Simulation summary

[r²SCAN] nitrogen substituting for oxygen in amorphous gallium zinc oxide with Ga:Zn = 5:1, O site, originally CN = 3 with r(O–Ga) = 1.84, 1.92, 1.96 Å (remark: a learned potential made the glass; not checked against measurements, and a related check on crystals missed; the RPA puts such levels lower in energy; one site in one model): transition level below conduction band (+1/-1) = 1.38 eV
[r2SCAN+rVV10] bare Mo(110), MoCl5 adsorbed on a full inhibitor layer of pinacolborane (bound by HBpin → BC6H12O2* + ½ H2; 2.6 per nm²), less one molecule per cell,, 1.54 nm² cell: shortest distance from the molecule's Mo to the surface's Mo = 2.67 Å, height of the precursor's Mo above the undisturbed layer's top heavy atom = -2.4 Å, net Bader charge of the adsorbed molecule = -1.95 e
[optB88-vdW//rev-vdW-DF2] H2 adsorbed on the mixed aluminum/scandium-terminated (111) face of Al3Sc already covered with 10.3 hydrogen atoms per square nanometer, surface cell area 1.16 nm² (remark: the same calculation in rev-vdW-DF2 missed its lab check on clean surfaces): adsorption energy (negative if bound) = -0.16 eV, change in adsorption energy from the clean surface (positive if weaker) = 0.11 eV
[transition-state theory on r2SCAN+rVV10] otherwise unpassivated Si(001)-(2×1), reaction CH2* → CH* + H* (decomposition of an adsorbed fragment; the group's H moves to a surface Si atom that is bonded to its site) bridging neighbouring atoms of two dimers in one row (Si and Si), 2.36 nm² surface cell (remark: this method missed its lab check on barriers; a state with two lone dangling bonds may have a lower, spin-polarized form): log10 of the rate constant of crossing the barrier in s⁻¹ (400 °C) = -1.2, log10 of the rate constant of crossing the barrier in s⁻¹ (600 °C) = 2.1, log10 of the rate constant of crossing the barrier in s⁻¹ (800 °C) = 4.2, log10 of the rate constant of crossing the barrier in s⁻¹ (1000 °C) = 5.7
[r²SCAN] ZrSi2-type HfSi2, r²SCAN meta-GGA geometry, axes labelled b, a, c from longest to shortest: product ρλ of resistivity and mean free path (constant mean free path, along a) = 20.2 ×10⁻¹⁶ Ω m², product ρλ of resistivity and mean free path (constant mean free path, along b) = 40.3 ×10⁻¹⁶ Ω m², product ρλ of resistivity and mean free path (constant mean free path, along c) = 16.5 ×10⁻¹⁶ Ω m², product ρλ of resistivity and mean free path (constant mean free path, from the conductivity's mean over directions) = 22.2 ×10⁻¹⁶ Ω m²
[DD-PBE0 on HSE06 geometries] wurtzite GaN [P63mc], Si on Ga's site next to a vacancy of Ga, charge +1, spin 3/2, about C1 symmetry, nucleus: Ga with 4 N at 1.93 to 1.94 Å, 1.94 Å from the atom with the most spin (remark: a state with opposed spins is lower; the ground state is unsure): quadrupole coupling eQVzz/h of ⁶⁹Ga = 10.6 MHz, net spin on the atom (in its Voronoi cell) = -0.002 electrons
[r2SCAN+rVV10] hydroxylated α-Al2O3(0001) slab carrying 15.3 bridging OH groups per square nanometer of surface, surface O atom (bonded to H and 2 Al, and to Hf of the adsorbate; donating 2 H bonds to O; level with the adsorbate-free surface's top heavy atom; one of 3 alike) beside intact adsorbed Hf(OMe)4, coverage 0.73 × 10¹⁴ cm⁻²: bond length O-H = 0.98 Å, shortest bond length O-Al = 1.85 Å, longest bond length O-Al = 1.99 Å, bond length O-Hf (to the adsorbate) = 2.38 Å, shortest hydrogen-bond length from H to its acceptor (donated to O) = 2.05 Å
[r2SCAN+rVV10] polar o-HfO2 with 12.5% of the cations replaced by Fe and 3.12% of the O sites left vacant as compensation, zero stress, one Hf28Fe4O62 special quasirandom structure (SQS): mean Born effective charge of Fe = 3.64 e, mean Born effective charge of Hf = 5.19 e, mean Born effective charge of O = -2.58 e